Simulation summary

[harmonic transition-state theory on optB88-vdW//rev-vdW-DF2] MoBr4* dissociation to MoBr3* + Br* on O/Mo(110) with 10.7 O atoms/nm², cell cross-section 1.12 nm^2 (remark: the same calculation in rev-vdW-DF2 missed its lab check on clean surfaces' barriers; a bond is so stretched that an adsorbate may be little more than its pieces; the layer rearranges into a higher form than its reference, and a lower one may exist; it may split as it lands; the layer has a lower arrangement that the search missed; may be too fast, as any rise to the separated fragments isn't counted): log10(k_1/s⁻¹), forward step, T = 200 °C = 12.2, log10(k_1/s⁻¹), forward step, T = 300 °C = 12.3, log10(k_1/s⁻¹), forward step, T = 400 °C = 12.4
[harmonic transition-state theory on RPBE//rev-vdW-DF2] dissociation of adsorbed IrO(hfac) into adsorbed Ir(hfac) and adsorbed O on Ir(100), hfac: hexafluoroacetylacetonate (remark: the barrier may be far too high, as the path may not begin at the reactant's lowest pose): log10(k_1/s⁻¹), forward step, T = 200 °C = 3.9, log10(k_1/s⁻¹), forward step, T = 300 °C = 5.4, log10(k_1/s⁻¹), forward step, T = 400 °C = 6.5, log10(k_rev/s⁻¹) at 300 °C, per site at unit coverages = 5.6
[harmonic transition-state theory on r2SCAN+rVV10//rev-vdW-DF2] reaction Ru(CH2CHCHCH2)(PhEt)* → Ru(CH2CHCHCH)(PhEt)* + H* on Ru(0001) precovered with 3.8 NH per nm², 1.59 nm² cell, PhEt: ethylbenzene (remark: the same calculation in rev-vdW-DF2 missed its lab check on clean surfaces' barriers; a bond is so stretched that an adsorbate may be little more than its pieces; may be too fast, as any rise to the separated fragments isn't counted): log10(k_1/s⁻¹), forward step, T = 200 °C = 7.5, log10(k_1/s⁻¹), forward step, T = 300 °C = 8.3, log10(k_1/s⁻¹), forward step, T = 400 °C = 9.0
[harmonic transition-state theory on r2SCAN+rVV10//rev-vdW-DF2] Al(C2H5)3* → Al(C2H5)2* + C2H5* on the (110) face of NiAl, Al/Ni-terminated, with 1.2 iPr-amd nm⁻² preadsorbed, 1.64 nm² cell, iPr-amd: N,N'-diisopropylacetamidinate (remark: the same calculation in rev-vdW-DF2 missed its lab check on clean surfaces' barriers; the layer rearranges into a higher form than its reference, and a lower one may exist; an earlier saddle may be higher; may be too fast, as any rise to the separated fragments isn't counted): log10(k_1/s⁻¹), forward step, T = 200 °C = 10.3, log10(k_1/s⁻¹), forward step, T = 300 °C = 10.7, log10(k_1/s⁻¹), forward step, T = 400 °C = 11.0
[harmonic transition-state theory on optB88-vdW//rev-vdW-DF2] reaction Si2Cl6* → 2 SiCl3* on Si-terminated CoSi2(111) precovered with 2.7 Me-amd per nm², 1.49 nm² cell, Me-amd: N,N'-dimethylacetamidinate (remark: the same calculation in rev-vdW-DF2 missed its lab check on clean surfaces' barriers; the layer has a lower arrangement that the search missed; the barrier may be too low, as DFT didn't follow the whole path; may be too fast, as any rise to the separated fragments isn't counted): log10(k_1/s⁻¹), forward step, T = 200 °C = 7.8, log10(k_1/s⁻¹), forward step, T = 300 °C = 8.9, log10(k_1/s⁻¹), forward step, T = 400 °C = 9.7, base-10 logarithm of the reaction probability per incident gas molecule at 300 °C, if not blocked by the layer = -1.2
[harmonic transition-state theory on RPBE//rev-vdW-DF2] reaction HfH(NH2)(Cp)* → HfH(Cp)* + NH2* on Hf/N-terminated HfN(100): log10(k_1/s⁻¹), forward step, T = 200 °C = -0.8, log10(k_1/s⁻¹), forward step, T = 300 °C = 1.6, log10(k_1/s⁻¹), forward step, T = 400 °C = 3.2, log10(k_rev/s⁻¹) at 300 °C, per site at unit coverages = 9.9
[harmonic transition-state theory on optB88-vdW//rev-vdW-DF2] reaction NiCp2* → Ni(Cp)* + (Cp)* on Ni/Si-terminated NiSi(111) precovered with 2.6 H per nm², cell cross-section 1.54 nm^2 (remark: the same calculation in rev-vdW-DF2 missed its lab check on clean surfaces' barriers; DFT didn't follow the whole path; may be too fast, as any rise to the separated fragments isn't counted): log10(k_1/s⁻¹), forward step, T = 200 °C = -1.6, log10(k_1/s⁻¹), forward step, T = 300 °C = 1.1, log10(k_1/s⁻¹), forward step, T = 400 °C = 3.0
[harmonic transition-state theory on r2SCAN+rVV10//rev-vdW-DF2] reaction Rh(CH2CHCHCH2)(Cp)* → Rh(cyclo[CCHCHCHCH])(CH2CHCHCH2)* + H* on Rh(111) precovered with 1.9 (Cp) per nm², cell cross-section 1.57 nm^2 (remark: the same calculation in rev-vdW-DF2 missed its lab check on clean surfaces' barriers; an adsorbate's ring lies on the surface, and has nearly left its metal; an adsorbed state may be short-lived; the slab's lower magnetic state isn't used; may be too fast, as any rise to the separated fragments isn't counted): log10(k_1/s⁻¹), forward step, T = 200 °C = 9.2, log10(k_1/s⁻¹), forward step, T = 300 °C = 9.8, log10(k_1/s⁻¹), forward step, T = 400 °C = 10.2
[harmonic transition-state theory on RPBE//rev-vdW-DF2] dissociation of adsorbed SiHOC(CF3)(CHC(CF3)(O)) into adsorbed SiOC(CF3)(CHC(CF3)(O)) and an adsorbed H atom on the (111) surface of Cu (remark: a lower path, on which other bonds change too, may exist): log10(k_1/s⁻¹), forward step, T = 200 °C = 8.3, log10(k_1/s⁻¹), forward step, T = 300 °C = 9.2, log10(k_1/s⁻¹), forward step, T = 400 °C = 9.9, log10(k_rev/s⁻¹) at 300 °C, per site at unit coverages = 9.7
[harmonic transition-state theory on RPBE//rev-vdW-DF2] the reaction Si2Cl6* → SiCl2SiCl3* + Cl* on Si-terminated tetragonal MoSi2(112) precovered with 16.9 Si per nm², 1.24 nm² cell (remark: the surface itself rearranges; the layer rearranges into a lower form than its reference; the layer has a lower arrangement that the search missed; counts from the reactant's rearranged layer; DFT didn't follow the whole path; may be too fast, as any rise to the separated fragments isn't counted; the reactant is unbound in this method, so this means little): log10(k_1/s⁻¹), forward step, T = 200 °C = 5.0, log10(k_1/s⁻¹), forward step, T = 300 °C = 6.2, log10(k_1/s⁻¹), forward step, T = 400 °C = 7.1
[harmonic transition-state theory on r2SCAN+rVV10//rev-vdW-DF2] the reaction SiBr3CH3* → SiBr3* + CH3* on Si-terminated HfSi(210) (axes b < c < a) (remark: the same calculation in rev-vdW-DF2 missed its lab check on barriers; the path may rise further; only an estimate, as no saddle converged; further bonds break past the saddle): log10(k_1/s⁻¹), forward step, T = 200 °C = 11.0, log10(k_1/s⁻¹), forward step, T = 300 °C = 11.2, log10(k_1/s⁻¹), forward step, T = 400 °C = 11.3, log10(k_rev/s⁻¹) at 300 °C, per site at unit coverages = 4.3, log10 of the reactive sticking probability at 300 °C = 0.0
[harmonic transition-state theory on optB88-vdW//rev-vdW-DF2] Al(CH3CH(CH2)CH3)2(CH2CHCH2)* → Al(CH3CH(CH2)CH3)2* + CH2CHCH2* over Al-terminated Ni2Al3(10-11) (remark: the same calculation in rev-vdW-DF2 missed its lab check on barriers): log10(k_1/s⁻¹), forward step, T = 200 °C = 12.4, log10(k_1/s⁻¹), forward step, T = 300 °C = 12.5, log10(k_1/s⁻¹), forward step, T = 400 °C = 12.6, log10(k_rev/s⁻¹) at 300 °C, per site at unit coverages = 7.6, log10 of the reactive sticking probability at 300 °C = 0.0
[harmonic transition-state theory on RPBE//rev-vdW-DF2] the reaction RuH2* + H* → RuH* + H2* on Al/Ru-terminated RuAl(110) (remark: probably too high; only an estimate, as no saddle converged): log10 of the forward rate constant in s⁻¹ at 200 °C, per site at unit coverages = 2.3, log10 of the forward rate constant in s⁻¹ at 300 °C, per site at unit coverages = 4.8, log10 of the forward rate constant in s⁻¹ at 400 °C, per site at unit coverages = 6.5, log10(k_rev/s⁻¹) at 300 °C, per site at unit coverages = 6.3
[harmonic transition-state theory on optB88-vdW//rev-vdW-DF2] dissociation of adsorbed SiICH3 into adsorbed CH3 and SiI on Si-terminated ZrSi2(021) (lattice parameters c < a < b) (remark: the same calculation in rev-vdW-DF2 missed its lab check on barriers): log10(k_1/s⁻¹), forward step, T = 200 °C = -2.1, log10(k_1/s⁻¹), forward step, T = 300 °C = 0.4, log10(k_1/s⁻¹), forward step, T = 400 °C = 2.2, log10(k_rev/s⁻¹) at 300 °C, per site at unit coverages = -3.7